Calculated properties

ordered Zr$_{0.5}$Ti$_{0.5}$Te$_2$ (P2/m, monoclinic), point defect Sc$_{\mathrm{Ti}}$, substituted fraction x = 1/4 by rev-vdW-DF2 -> density of electronic states g(E) within roughly 0.4 eV on either side of the Fermi level 0.387 states/eV per atom
Sn$_4$TiS$_8$Se$_2$ (C2/m, monoclinic) by r2SCAN+D3(BJ) -> avg. interlayer spacing 5.976 Å
Ga$_3$NAsSb (100) (Imm2, orthorhombic), 3.7-Å-thick slab by HSE06 (remark: doubtful: it includes the strain energy of another functional's geometry) -> surface energy 0.33 J/m^2
HgPbBaO$_2$Br$_2$ (010) (Cm, monoclinic), 10.3-Å-thick slab by HISS+SOC (remark: doubtful: it includes the strain energy of another functional's geometry) -> surface energy 0.29 J/m^2
ordered Hf$_{1.5}$Zr$_{1.5}$Co$_2$Si$_3$ (Amm2, orthorhombic), point defect Au$_{\mathrm{Co}}$ (site 2 of 2), substituted fraction x = 1/12 by HSE06 -> energy of substitution 0.42 eV
wurtzite MgSe, point defect Si$_{\mathrm{Se}}$, substituted fraction x = 1/36 by r2SCAN (remark: doubtful) -> maximum site-projected spin moment 0.761 μ_B
In4GaNAs4 (I-4), (100) surface, 9.1 Å film by HSE03 -> calculated band-gap energy 1.32 eV
In$_5$S$_8$ (I$\bar{4}$m2, tetragonal), point defect Al$_{\mathrm{In}}$ (4-fold site), substituted fraction x = 1/10 by r2SCAN -> density of electronic states g(E) within roughly 0.4 eV on either side of the Fermi level 0.657 states/eV per atom
Al$_2$Au$_2$Sr (100) (P4/nmm, tetragonal), 8.9-Å-thick slab by r2SCAN -> average nearest-neighbor distance 2.714 Å, slab thickness d between the centres of the outermost atoms 7.146 Å, minimum distance between any two atoms 2.547 Å
In$_3$Cu$_8$Ag (P3m1, trigonal), point defect Sn$_{\mathrm{In}}$ (next to 3 Ag, 12 Cu and 1 In), substituted fraction x = 1/9 by HSE06 (remark: doubtful: it includes the strain energy of another functional's geometry) -> energy of substitution 0.14 eV
BiTi$_2$Zr$_2$Sb (100) (I4mm, tetragonal), 7.9-Å-thick slab by LDA (remark: doubtful: it includes the strain energy of another functional's geometry) -> surface energy 1.89 J/m^2
ZrSrO$_3$ (Pnma, orthorhombic), point defect In$_{\mathrm{Sr}}$, substituted fraction x = 1/8 by PBEsol -> total spin moment per cell 1 μ_B, maximum site-projected spin moment 0.215 μ_B
Nb2Co3Sn (P63/mmc) by LDA -> density of electronic states g(E) within roughly 0.4 eV on either side of the Fermi level 1.391 states/eV per atom
Al$_2$Zn$_2$Ca (110) (P4/nmm, tetragonal), 6.2-Å-thick slab by OFR2 (remark: doubtful: it includes the strain energy of another functional's geometry) -> surface energy 1.11 J/m^2
AuSb (Pnma, orthorhombic) by HISS -> density of electronic states g(E) within roughly 0.4 eV on either side of the Fermi level 0.298 states/eV per atom
Bi$_5$Sb$_7$, thin film exposing the (010) face, ~13 Å thick ({11-20} of the parent hexagonal lattice), outermost Sb replaced by Sn by BEEF-vdW -> workfunction 4.26 eV
V3Al (P4/mmm), Cr substituting for V (9-fold site), 1 in 24 by r2SCAN+rVV10 -> energy of substitution 0.64 eV
Ca6ZnGa (I4/mmm) by r2SCAN -> lattice parameter a 5.296 Å, lattice parameter c 18.97 Å
TlNaS$_3$ (Cm, monoclinic), point defect Cl$_{\mathrm{S}}$ (next to 2 S), substituted fraction x = 1/18 by HSE06 -> calculated maximum gap around the Fermi energy 1.305 eV, calculated energy of the lowest unoccupied state relative to the highest occupied state 0.000 eV
Ru$_2$Ba$_3$NaO$_9$ (P$\bar{3}$m1, trigonal), neutral point defect Na$_{\mathrm{i}}$, 30-atom simulation cell by r2SCAN -> density of electronic states g(E) within roughly 0.4 eV on either side of the Fermi level 0.580 states/eV per atom
Al$_4$U (Imma, orthorhombic) by PBEsol (remark: not the ground state) -> mean atomic volume 18.2 Å³ per atom
PtAl2, (311) film, about 7 Å thick, with Ni for the outermost Al by r2SCAN -> density of electronic states g(E) within roughly 0.2 eV on either side of the Fermi level 0.411 states/eV per atom
Ti3Nb3Ta2C6 (Pm) by rev-vdW-DF2 -> density of electronic states g(E) within roughly 0.4 eV on either side of the Fermi level 0.422 states/eV per atom
Sc$_6$Te$_5$ (C2/m, monoclinic) by HSEsol+SOC -> density of electronic states g(E) within roughly 0.4 eV on either side of the Fermi level 0.667 states/eV per atom